Relaxed structures from a DFT study of AlH2Cp adsorbed on Al/Ru-terminated RuAl(110)

They can include metastable forms and reference structures, such as a clean host or a free molecule. Learned potentials proposed many of the starting structures, and made any amorphous part.

A slab (Al33C5H7Ru32), relaxed in rev-vdW-DF2 with the first 32 atoms held:
77
Lattice="10.3674 0 0 -3.4558 9.7744 0 0 0 22.5" pbc="T T F"
Ru 0.864 1.222 6
Al 3.456 1.222 6
Ru 6.048 1.222 6
Al 8.639 1.222 6
Al 0 3.665 6
Ru 2.592 3.665 6
Al 5.184 3.665 6
Ru 7.776 3.665 6
Ru -0.864 6.109 6
Al 1.728 6.109 6
Ru 4.32 6.109 6
Al 6.912 6.109 6
Al -1.728 8.553 6
Ru 0.864 8.553 6
Al 3.456 8.553 6
Ru 6.048 8.553 6
Al 0 0 8.116
Ru 2.592 0 8.116
Al 5.184 0 8.116
Ru 7.776 0 8.116
Ru -0.864 2.444 8.116
Al 1.728 2.444 8.116
Ru 4.32 2.444 8.116
Al 6.912 2.444 8.116
Al -1.728 4.887 8.116
Ru 0.864 4.887 8.116
Al 3.456 4.887 8.116
Ru 6.048 4.887 8.116
Ru -2.592 7.331 8.116
Al 0 7.331 8.116
Ru 2.592 7.331 8.116
Al 5.184 7.331 8.116
Ru 0.849 1.211 10.189
Ru 6.05 1.222 10.211
Al 8.631 1.222 10.21
Al 5.179 3.643 10.223
Ru 2.597 3.683 10.189
Ru 7.774 3.668 10.224
Ru -0.868 6.109 10.224
Al 1.724 6.117 10.21
Ru 4.322 6.103 10.224
Al 6.909 6.11 10.193
Ru 0.864 8.55 10.211
Al 3.461 8.549 10.213
Al -1.709 8.564 10.222
Ru 6.054 8.552 10.224
Al 3.469 1.213 10.288
Al -0.011 3.673 10.251
Al 1.783 2.405 12.135
Al 6.887 2.45 12.338
Al -1.723 4.883 12.336
Ru 6.045 4.903 12.28
Ru 2.61 7.317 12.29
Ru 7.758 7.328 12.279
Al -0.015 7.352 12.338
Al 1.745 9.762 12.275
Ru 4.338 9.761 12.29
Al 0.046 0.03 12.373
Ru 9.454 2.4 12.415
Al 3.443 4.833 12.374
Ru 0.888 4.949 12.415
Al 5.184 7.33 12.357
Ru 2.591 0.001 12.488
Ru 4.317 2.442 12.489
H 9.549 1.927 14.043
H 1.356 5.018 14.046
Al 0.518 3.299 14.183
C 3.442 0.315 14.529
C 4.301 1.525 14.529
C 2.077 0.729 14.636
C 3.46 2.677 14.636
H 5.32 1.489 14.921
H 0.354 9.139 14.922
C 2.042 2.219 14.987
H 1.321 0.07 15.066
H 3.833 3.608 15.068
H 1.964 2.275 16.096

A slab (Al33C5H7Ru32), relaxed in rev-vdW-DF2 with the first 32 atoms held:
77
Lattice="10.3674 0 0 -3.4558 9.7744 0 0 0 22.5" pbc="T T F"
Ru 0.864 1.222 6
Al 3.456 1.222 6
Ru 6.048 1.222 6
Al 8.639 1.222 6
Al 0 3.665 6
Ru 2.592 3.665 6
Al 5.184 3.665 6
Ru 7.776 3.665 6
Ru -0.864 6.109 6
Al 1.728 6.109 6
Ru 4.32 6.109 6
Al 6.912 6.109 6
Al -1.728 8.553 6
Ru 0.864 8.553 6
Al 3.456 8.553 6
Ru 6.048 8.553 6
Al 0 0 8.116
Ru 2.592 0 8.116
Al 5.184 0 8.116
Ru 7.776 0 8.116
Ru -0.864 2.444 8.116
Al 1.728 2.444 8.116
Ru 4.32 2.444 8.116
Al 6.912 2.444 8.116
Al -1.728 4.887 8.116
Ru 0.864 4.887 8.116
Al 3.456 4.887 8.116
Ru 6.048 4.887 8.116
Ru -2.592 7.331 8.116
Al 0 7.331 8.116
Ru 2.592 7.331 8.116
Al 5.184 7.331 8.116
Ru 0.861 1.228 10.223
Al 3.459 1.213 10.211
Ru 6.051 1.221 10.224
Al 8.641 1.219 10.194
Ru 2.587 3.648 10.189
Al 0.005 3.687 10.22
Ru 7.777 3.662 10.224
Ru -0.867 6.109 10.21
Ru 4.333 6.12 10.189
Al 6.92 6.108 10.211
Al 3.437 8.54 10.222
Al -1.733 8.556 10.213
Ru 0.863 8.555 10.211
Ru 6.042 8.552 10.223
Al 5.195 3.658 10.251
Al 1.715 6.117 10.288
Al 3.4 4.927 12.137
Ru 2.572 0.011 12.292
Ru 7.79 0.001 12.28
Ru -0.859 2.429 12.278
Al 6.909 2.446 12.337
Al -1.705 4.883 12.337
Al -0.016 7.341 12.277
Ru 7.757 7.345 12.291
Al 1.74 9.753 12.337
Al 10.365 0.001 12.357
Ru 4.296 2.381 12.414
Al 1.744 2.494 12.372
Ru 6.098 4.93 12.417
Al 5.139 7.299 12.373
Ru 0.864 4.882 12.488
Ru 2.592 7.329 12.489
H 3.809 2.315 14.038
H 5.993 5.415 14.04
Al 4.664 4.032 14.182
C 0.875 5.793 14.527
C 1.731 7.007 14.527
C 1.72 4.644 14.634
C 3.097 6.598 14.635
H -0.142 5.825 14.923
H 1.358 7.955 14.923
C 3.137 5.107 14.986
H 1.351 3.711 15.063
H 3.851 7.259 15.065
H 3.215 5.054 16.095

A slab (Al33C5H7Ru32), relaxed in rev-vdW-DF2 with the first 32 atoms held:
77
Lattice="10.3674 0 0 -3.4558 9.7744 0 0 0 22.5" pbc="T T F"
Ru 0.864 1.222 6
Al 3.456 1.222 6
Ru 6.048 1.222 6
Al 8.639 1.222 6
Al 0 3.665 6
Ru 2.592 3.665 6
Al 5.184 3.665 6
Ru 7.776 3.665 6
Ru -0.864 6.109 6
Al 1.728 6.109 6
Ru 4.32 6.109 6
Al 6.912 6.109 6
Al -1.728 8.553 6
Ru 0.864 8.553 6
Al 3.456 8.553 6
Ru 6.048 8.553 6
Al 0 0 8.116
Ru 2.592 0 8.116
Al 5.184 0 8.116
Ru 7.776 0 8.116
Ru -0.864 2.444 8.116
Al 1.728 2.444 8.116
Ru 4.32 2.444 8.116
Al 6.912 2.444 8.116
Al -1.728 4.887 8.116
Ru 0.864 4.887 8.116
Al 3.456 4.887 8.116
Ru 6.048 4.887 8.116
Ru -2.592 7.331 8.116
Al 0 7.331 8.116
Ru 2.592 7.331 8.116
Al 5.184 7.331 8.116
Ru 0.883 1.243 10.205
Al 3.482 1.238 10.212
Ru 6.063 1.207 10.198
Al 8.639 1.242 10.24
Al 5.167 3.648 10.216
Ru 2.576 3.672 10.207
Ru 7.77 3.673 10.227
Ru -0.862 6.103 10.217
Al 1.735 6.118 10.223
Ru 4.336 6.097 10.209
Al 6.929 6.125 10.22
Al 3.447 8.546 10.237
Ru 6.027 8.537 10.172
Ru 0.847 8.559 10.211
Al -0.026 3.646 10.255
Al -1.726 8.533 10.257
Al 6.894 9.772 12.084
Al 1.725 2.42 12.33
Ru 4.317 2.451 12.315
Al 6.859 2.494 12.255
Al -1.726 4.889 12.322
Ru 0.866 4.878 12.29
Al 3.444 4.884 12.342
Ru 6.018 4.928 12.273
Al -0.016 7.326 12.329
Ru 2.585 7.321 12.303
Al 5.168 7.381 12.341
Al 1.785 9.772 12.327
Ru 2.683 0.042 12.397
Ru 7.806 0.053 12.394
Ru 7.735 7.317 12.48
Ru -0.854 2.418 12.756
H 2.717 0.379 14.078
H 7.535 7.311 14.206
Al -2.253 9.065 14.191
C 8.853 0.809 14.313
H 4.645 9.724 14.387
C 8.391 2.164 14.614
C 0.315 2.102 14.721
H 7.355 2.455 14.802
C -0.819 2.973 14.855
C -0.117 0.65 14.969
H 1.323 2.454 14.961
H -0.812 4.014 15.175
H 10.117 0.483 16.063
